First-principles data

Calculations on gaseous AsO2I⁺ (doublet, cation of: iododioxoarsenic) with ωB97X-D3(BJ) yield a shortest centre–ligand As–O bond distance of 1.579 Å, a longest center-to-ligand As–O distance of 1.718 Å, a d(As–I) of 2.382 Å, a min ∠I-As-O of 104 °, a maximum I–As–O valence angle of 134 ° and a θ_O-As-O of 122 °.